{"compound": "Ag3VSe3S", "space_group": "#160", "system": "p-type conduction", "method": "r2SCAN + SOC", "remark": "The undoped crystal's own electrons and holes change the coefficient by 10 μV/K or more up to 10¹⁸ per cm³ at 600 K and up to 10¹⁹ at 900 K, and the second set's often at heavier doping and lower temperature too. Those values hang on the gap, and on giving electrons and holes the same relaxation time. r2SCAN usually makes a gap too narrow. HSE06 gives these bands a gap of 1.53 eV", "Seebeck coefficient at 600 K and a carrier concentration of 1e+18 cm⁻³ [μV K⁻¹]": 626, "Seebeck coefficient at 600 K and a carrier concentration of 1e+19 cm⁻³ [μV K⁻¹]": 460, "Seebeck coefficient at 600 K and a carrier concentration of 1e+20 cm⁻³ [μV K⁻¹]": 274, "Seebeck coefficient at 600 K and a carrier concentration of 1e+21 cm⁻³ [μV K⁻¹]": 113}
{"compound": "Ba3SrY2Sb2O12", "space_group": "#146", "system": "p-type conduction", "method": "r2SCAN + SOC", "Seebeck coefficient at 600 K and a carrier concentration of 1e+18 cm⁻³ [μV K⁻¹]": 807, "Seebeck coefficient at 600 K and a carrier concentration of 1e+19 cm⁻³ [μV K⁻¹]": 609, "Seebeck coefficient at 600 K and a carrier concentration of 1e+20 cm⁻³ [μV K⁻¹]": 410, "Seebeck coefficient at 600 K and a carrier concentration of 1e+21 cm⁻³ [μV K⁻¹]": 212}
{"compound": "Na2SO4", "space_group": "#63", "system": "p-type conduction", "method": "HSE06 + SOC", "Seebeck coefficient at 600 K and a carrier concentration of 1e+18 cm⁻³ [μV K⁻¹]": 752, "Seebeck coefficient at 600 K and a carrier concentration of 1e+19 cm⁻³ [μV K⁻¹]": 554, "Seebeck coefficient at 600 K and a carrier concentration of 1e+20 cm⁻³ [μV K⁻¹]": 357, "Seebeck coefficient at 600 K and a carrier concentration of 1e+21 cm⁻³ [μV K⁻¹]": 173}
{"compound": "RbOH", "space_group": "Cmc21", "system": "holes", "method": "r2SCAN + SOC", "Seebeck coefficient at 600 K and a carrier concentration of 1e+18 cm⁻³ [μV K⁻¹]": 776, "Seebeck coefficient at 600 K and a carrier concentration of 1e+19 cm⁻³ [μV K⁻¹]": 578, "Seebeck coefficient at 600 K and a carrier concentration of 1e+20 cm⁻³ [μV K⁻¹]": 381, "Seebeck coefficient at 600 K and a carrier concentration of 1e+21 cm⁻³ [μV K⁻¹]": 200}
{"compound": "KBiS2", "space_group": "#166", "system": "p-type conduction", "method": "HSE06 + SOC", "Seebeck coefficient at 600 K and a carrier concentration of 1e+18 cm⁻³ [μV K⁻¹]": 838, "Seebeck coefficient at 600 K and a carrier concentration of 1e+19 cm⁻³ [μV K⁻¹]": 640, "Seebeck coefficient at 600 K and a carrier concentration of 1e+20 cm⁻³ [μV K⁻¹]": 442, "Seebeck coefficient at 600 K and a carrier concentration of 1e+21 cm⁻³ [μV K⁻¹]": 242}
{"compound": "Na2BaSi2O6", "space_group": "#4", "system": "conduction electrons", "method": "r2SCAN + SOC", "Seebeck coefficient at 600 K and a carrier concentration of 1e+18 cm⁻³ [μV K⁻¹]": -484, "Seebeck coefficient at 600 K and a carrier concentration of 1e+19 cm⁻³ [μV K⁻¹]": -289, "Seebeck coefficient at 600 K and a carrier concentration of 1e+20 cm⁻³ [μV K⁻¹]": -117}
{"compound": "Ba3HfF10", "space_group": "#63", "system": "conduction electrons", "method": "r2SCAN + SOC", "remark": "The electrons are so heavy that they may hop rather than move in bands, which the calculation assumes", "Seebeck coefficient at 600 K and a carrier concentration of 1e+18 cm⁻³ [μV K⁻¹]": -736, "Seebeck coefficient at 600 K and a carrier concentration of 1e+19 cm⁻³ [μV K⁻¹]": -538, "Seebeck coefficient at 600 K and a carrier concentration of 1e+20 cm⁻³ [μV K⁻¹]": -339, "Seebeck coefficient at 600 K and a carrier concentration of 1e+21 cm⁻³ [μV K⁻¹]": -138}
{"compound": "PtSnS4", "space_group": "#12", "system": "conduction electrons", "method": "HSE06 + SOC", "Seebeck coefficient at 600 K and a carrier concentration of 1e+18 cm⁻³ [μV K⁻¹]": -726, "Seebeck coefficient at 600 K and a carrier concentration of 1e+19 cm⁻³ [μV K⁻¹]": -528, "Seebeck coefficient at 600 K and a carrier concentration of 1e+20 cm⁻³ [μV K⁻¹]": -333, "Seebeck coefficient at 600 K and a carrier concentration of 1e+21 cm⁻³ [μV K⁻¹]": -154}